{"compound": "monoclinic Ca2CrO6Sc", "space_group": "P21/c, no. 14", "method": "r²SCAN+U shifted to the HSE06 gap", "long-wavelength refractive index": 2.52, "electronic dielectric constant": 6.34, "refractive index at 589 nm": 3.29, "long-wavelength Δn": 0.111, "birefringence Δn at 589 nm": 0.387, "lowest photon energy with direct absorption coefficient α_dir ≥ 1 μm⁻¹ [eV]": 1.80}
{"compound": "rhombohedral CuGaSr2", "space_group": "R3m, no. 160", "method": "r²SCAN+rVV10", "K_0 [GPa]": 22}
{"compound": "TlLuBeF6", "space_group": "P21/m", "method": "DFT-r2SCAN", "effective electron mass in the b direction [m₀]": 0.68, "electron effective mass in a direction tilted 8 degrees from the perpendicular to the ab plane [m₀]": 1.0, "electron effective mass m_e* at 8° from a [m₀]": 1.5}
{"compound": "monoclinic Ge2O6V", "space_group": "P21/c, no. 14", "method": "r²SCAN+U", "average Ge Bader charge [e]": 2.54, "average V Bader charge [e]": 2.26, "average O Bader charge [e]": -1.22}
{"compound": "monoclinic La4PtRh", "space_group": "P21/m, no. 11", "method": "DFT-r2SCAN", "shortest La–Rh distance [angstrom]": 2.72, "shortest La–Pt distance [angstrom]": 2.91}
{"compound": "tetragonal AlFeTi2", "space_group": "P4/mmm, no. 123", "method": "DFT-r2SCAN", "principal EFG component V_zz at the Al site [×10²¹ V/m²]": -0.70, "Al quadrupolar asymmetry parameter η_Q": 0.00, "magnitude of C_Q(Al) [MHz]": 2.48, "highest nuclear quadrupole resonance frequency of aluminum [MHz]": 0.743}
{"compound": "orthorhombic ordered Ba0.5Sr0.5Pd", "space_group": "Pmc21, no. 26", "method": "DFT-r2SCAN", "real dielectric function ε_1(633 nm)": -0.02, "imaginary part of the dielectric function at 633 nm": 10}
{"compound": "orthorhombic Ca2HfS4", "space_group": "Cmmm, no. 65", "method": "r²SCAN shifted to the HSE06 gap", "real part of the refractive index for E ∥ a at 589 nm": 2.31, "b-axis refractive index at 589 nm": 2.39, "c-axis refractive index at 589 nm": 2.54}
{"compound": "orthorhombic AsPSe3", "space_group": "Ima2, no. 46", "method": "r²SCAN+rVV10", "shortest P–Se distance [angstrom]": 2.26, "shortest As–Se distance [angstrom]": 2.42}
{"compound": "monoclinic BaBr5HgRb", "space_group": "C2/c, no. 15", "method": "r²SCAN+rVV10", "average Rb Bader charge [e]": 0.87, "average Ba Bader charge [e]": 1.56, "average Hg Bader charge [e]": 0.72, "average Br Bader charge [e]": -0.63}
{"compound": "triclinic Rb2CuCr4O14·2H2O", "space_group": "P-1, no. 2", "method": "r²SCAN+U", "avg. spin mag. moment per Cu (own + induced) [μB]": 1}
{"compound": "monoclinic Nb2TaW8", "space_group": "C2/m, no. 12", "method": "DFT-r2SCAN", "cell volume per atom [Å^3/atom]": 16}
{"compound": "monoclinic C14H14Cl2CuN2O", "space_group": "P21, no. 4", "method": "r²SCAN+rVV10 shifted to the HSE06 gap", "lowest photon energy with direct absorption coefficient α_dir ≥ 1 μm⁻¹ [eV]": 3.31, "theoretical E_onset − E_g [eV]": 0.00, "lowest photon energy with direct absorption coefficient α_dir ≥ 10 μm⁻¹ [eV]": 4.90, "absorption coefficient at 589 nm from direct transitions [per μm]": 0.00, "η_max of an ideal 0.5 μm thick solar cell (direct transitions only) [%]": 1.3}
{"compound": "tetragonal GaPtRh4Zn2", "space_group": "P4/mmm, no. 123", "method": "DFT-r2SCAN", "avg. Bader vol. (Rh) [Å³]": 15.5, "avg. Bader vol. (Pt) [Å³]": 17.0, "avg. Bader vol. (Zn) [Å³]": 10.4, "avg. Bader vol. (Ga) [Å³]": 10.6}
{"compound": "monoclinic Ba6Bi2NSe", "space_group": "P21/c, no. 14", "method": "r²SCAN+rVV10", "cell volume per atom [Å^3/atom]": 39}
{"compound": "monoclinic Ba2LaTe3", "space_group": "C2/m, no. 12", "method": "r²SCAN+rVV10", "occupied Te 5s band centre relative to E_F [eV]": -11.80, "n(Te 5p) per atom summed over filled states": 5.0, "occupied Te 5p band centre relative to E_F [eV]": -3.52}
{"compound": "monoclinic Ge3PdSc2", "space_group": "Cm, no. 8", "method": "DFT-r2SCAN", "shear elastic modulus [GPa]": 27.9, "Young's modulus of elasticity [GPa]": 76.5, "Poisson ratio": 0.37, "ρ_calc [g cm⁻³]": 6.41, "bulk modulus under hydrostatic loading [GPa]": 98.5, "universal anisotropy": 4.0}
{"compound": "monoclinic BF9Sn3", "space_group": "P21/c, no. 14", "method": "r²SCAN + spin-orbit coupling", "spin-orbit-induced spin splitting in the valence band [meV]": 0.00, "VB spin-splitting coefficient α [eV Å]": 0.00, "conduction-band spin splitting [meV]": 0.00, "conduction-band spin-splitting coefficient α [eV Å]": 0.00}
{"compound": "monoclinic PdSc2Zn6", "space_group": "C2/m, no. 12", "method": "DFT-r2SCAN", "hyperbolic window width [eV]": 0.00, "mean imaginary part of the interband dielectric function from 800 to 2500 nm": 51}
{"compound": "rhombohedral tetraboron carbide", "space_group": "R-3m, no. 166", "method": "DFT-r2SCAN", "hole eff. mass (ab plane) [m₀]": 1.2, "m_h* along c [m₀]": 0.40}
{"compound": "HfZrNi", "space_group": "Fddd", "method": "DFT-r2SCAN", "real dielectric function ε_1(633 nm)": -6.2, "imaginary part of the dielectric function at 633 nm": 24}
{"compound": "orthorhombic HgMgO4Pt", "space_group": "Imma, no. 74", "method": "DFT-r2SCAN", "m_h* along c [m₀]": 1.9, "a-axis hole mass m_h,a [m₀]": 2.6, "m_h* (∥ b) [m₀]": 2.8}
{"compound": "monoclinic Cl6CuFe2", "space_group": "Cc, no. 9", "method": "r²SCAN+U+rVV10", "electron effective mass m* along a direction tilted 3° from the reciprocal axis a* [m₀]": 30, "effective electron mass in the b direction [m₀]": 40}
{"compound": "monoclinic Ga5In6", "space_group": "C2/m, no. 12", "method": "DFT-r2SCAN", "E_f [eV atom⁻¹]": 0.1}